With DFT-r2SCAN, we obtain for ordered Zr0.25Ti0.75O2 (C222, No. 21) an atomic volume of 12 A^3/atom. With rev-vdW-DF2, we obtain for NiPSe3 (R3) an atomic volume of 21 A^3/atom. Calculations on AgCu2Sn (Fm-3m, No. 225) with PET-MAD-S 1.6 (machine-learned potential) yield an atomic volume of 16 A^3/atom. With DFT-PBEsol, we obtain for ordered Si0.5Sn0.5 (Iba2, No. 45) an atomic volume of 24 A^3/atom. Calculations on ordered PbS0.5Se0.5 (P4/mmm, No. 123) (+1% [001] uniaxial strain) with MACE-MPA-0 (machine-learned potential) yield an atomic volume of 29 A^3/atom. Calculations on SnCdO2 (P4mm, No. 99) with rVV10 yield an atomic volume of 18 A^3/atom. Calculations on LaLu2AlO6 (P3m1, No. 156) with MACE-MPA-0 (machine-learned potential) yield an atomic volume of 13 A^3/atom. Calculations on ordered Sc0.8Al0.2N (R-3m, No. 166) with PET-OMAD-S (machine-learned potential) yield an atomic volume of 11 A^3/atom. With DFT-PBEsol, we obtain for HfTiV2O8 (Pm, No. 6) (under biaxial strain of +1.6% in the (010) plane) an atomic volume of 17 A^3/atom. With MACE-MPA-0 (machine-learned potential), we obtain for ZrTiVN3 (P3m1) (-3% biaxial strain in the (11-20) plane) an atomic volume of 10 A^3/atom. Calculations on In4PAsSb2 (P3m1, No. 156) with RPBE yield an atomic volume of 33 A^3/atom. With PBE+D3(BJ), we obtain for AlAsS2Se2 (P-4, No. 81) (-1% [110] uniaxial strain) an atomic volume of 26 A^3/atom.